DFT results

## ZrTi2O6 (space group C2), neutral O vacancy (site 1 of 3), 36-atom cell, from the pure elements
DFT (PBEsol) results
E_form: 6.19 eV

## InFe₄Ta (space group F4̄3m), neutral point defect Fe_Ta, vs. pure elements, 24 atoms/cell
DFT (r2SCAN) results
E_form: 0.92 eV

## CaPb4S5 (space group I4/m), neutral Pb interstitial, 30-atom cell, from the pure elements
PET-OMat-S (machine-learned potential) results
E_form: 2.98 eV

## NiMnSe₂ (space group P3̄m1), neutral point defect Arᵢ, vs. pure elements, 36 atoms/cell
DFT (PBEsol) results
E_form: 5.19 eV

## In₂Hf (space group P4/mmm), neutral point defect Hfᵢ, 24-atom supercell, Hf-rich conditions
MACE-MPA-0 (machine-learned potential) results
E_form: 1.14 eV

## Cd₃Pb₄S₇ (space group Cm), neutral point defect Hᵢ, vs. pure elements, 42 atoms/cell
DFT (PBEsol) results
E_form: 1.35 eV

## MgRh2Zn3Si2 (space group P3m1), neutral Zn vacancy (next to 4 Rh, 3 Si and 4 Zn), 32-atom cell, from the pure elements
TPSS results
remark: doubtful: it includes the strain energy of another functional's geometry
E_form: 1.57 eV

## AgPS₄ (space group P1̄), neutral point defect V_Ag (site 2 of 2), vs. pure elements, 36 atoms/cell
rVV10 results
E_form: 1.33 eV

## lithium indium pyrophosphate (space group P2₁), neutral point defect Liᵢ, vs. pure elements, 44 atoms/cell
hybrid DFT (HSE06) results
E_form: -0.39 eV

## Hf2TaSe3Te3 (space group P3m1), neutral Se-on-Te antisite (site 3 of 3), 36-atom cell, from the pure elements
PET-MAD-S 1.6 (machine-learned potential) results
remark: doubtful: it includes the strain energy of another functional's geometry
E_form: -0.94 eV

## NbSiC2 (space group Pmn21), neutral C vacancy (next to 3 Nb and 1 Si), 32-atom cell, from the pure elements
OFR2 results
remark: doubtful: it includes the strain energy of another functional's geometry
E_form: 1.08 eV

## Al₂Cu₃Pt₂ (space group R3m), neutral point defect V_Al (next to 6 Al, 3 Cu and 3 Pt), vs. pure elements, 28 atoms/cell
DFT (PBEsol) results
E_form: 1.46 eV

## ZnAg₅Mg (space group P4/mmm), neutral point defect Ag_Mg, vs. pure elements, 28 atoms/cell
DFT-LDA results
remark: doubtful: it includes the strain energy of another functional's geometry
E_form: 0.80 eV

## Au₅Ba₄Ge₃ (space group Cm), neutral point defect V_Ge (next to 3 Au and 1 Ge), vs. pure elements, 36 atoms/cell
DFT (PBEsol) results
E_form: 1.35 eV

## zinc monoxide (space group P3m1), neutral point defect V_Zn (site 1 of 6), 36-atom supercell, O-rich conditions
rev-vdW-DF2 results
remark: doubtful: it includes the strain energy of another functional's geometry
E_form: 2.43 eV

## Al₂AgTi (space group P4/mmm), neutral point defect V_Ti, vs. pure elements, 32 atoms/cell
DFT (PBEsol) results
E_form: 1.89 eV

## Bi₃Sc₂SbTe₉ (space group P1), neutral point defect V_Bi (site 3 of 3), vs. pure elements, 30 atoms/cell
r2SCAN+D3(BJ)-ATM results
E_form: 2.46 eV

## lithium cobalt(II) phosphate (space group C2/c), neutral point defect V_O (3-fold site), vs. pure elements, 42 atoms/cell
hybrid DFT (HSE06) results
remark: doubtful: it includes the strain energy of another functional's geometry
E_form: 4.72 eV

## Bi₂ZnPd₉ (space group P4/mmm), neutral point defect Zn_Bi, vs. pure elements, 24 atoms/cell
PET-MAD-S 1.6 (machine-learned potential) results
E_form: -0.16 eV

## ordered In₀.₁₂₅Ga₀.₈₇₅Sb (space group Pmm2), neutral point defect Liᵢ, vs. pure elements, 32 atoms/cell
SCAN+rVV10 results
remark: doubtful: it includes the strain energy of another functional's geometry
E_form: -0.33 eV

## Ge₇C (space group Imm2), neutral point defect V_Ge (site 1 of 7), 32-atom supercell, Ge-rich conditions
DFT (PBEsol) results
remark: doubtful
E_form: 1.70 eV

## Ca₄Sr₃Ba₂ (space group C2/m), neutral point defect V_Sr (next to 3 Ba, 7 Ca and 2 Sr), vs. pure elements, 36 atoms/cell
optPBE-vdW results
remark: doubtful: it includes the strain energy of another functional's geometry
E_form: 1.05 eV

## Zn₃AgTi₁₂ (space group P4/mmm), neutral point defect V_Zn (site 2 of 2), vs. pure elements, 32 atoms/cell
r2SCAN+SOC results
remark: doubtful: it includes the strain energy of another functional's geometry
E_form: 3.54 eV

## AuMgF₅ (space group P1̄), neutral point defect V_F (site 2 of 3), vs. pure elements, 28 atoms/cell
hybrid DFT (HSE06) results
remark: doubtful: it includes the strain energy of another functional's geometry
E_form: 2.81 eV

## RuFeP2 (space group Pmc21), neutral N interstitial, 32-atom cell, from the pure elements
DFT (PBEsol) results
E_form: 2.43 eV

## Zr2Ti2CrN5 (space group R3m), neutral Zr-on-Cr antisite, 40-atom cell, from the pure elements
DFT (PBEsol) results
E_form: -2.12 eV

## Al₉CuMo₂ (space group P312), neutral point defect Cu_Mo (next to 12 Al), vs. pure elements, 36 atoms/cell
DFT (r2SCAN) results
E_form: 1.60 eV

## La₂SrP (space group Cm), neutral point defect V_Sr, vs. pure elements, 36 atoms/cell
hybrid DFT (HSE06) results
remark: doubtful: it includes the strain energy of another functional's geometry
E_form: 0.98 eV

## CuCo₇ (space group Fm3̄m), neutral point defect V_Co (next to 12 Co), 32-atom supercell, Cu-rich conditions
DFT (PBEsol) results
E_form: 2.17 eV

## Ba2MgAu4Ge3 (space group P-4m2), neutral Mg-on-Au antisite (site 3 of 3), 30-atom cell, from the pure elements
SevenNet-0 (machine-learned potential) results
E_form: 0.86 eV

## Ni₄IrNb (space group F4̄3m), neutral point defect Ir_Nb, vs. pure elements, 24 atoms/cell
mBEEF results
remark: doubtful: it includes the strain energy of another functional's geometry
E_form: 2.16 eV

## MgAl2Se4 (space group I-4), neutral Al interstitial, 35-atom cell, from the pure elements
r2SCAN+rVV10 results
remark: doubtful: it includes the strain energy of another functional's geometry
E_form: 3.27 eV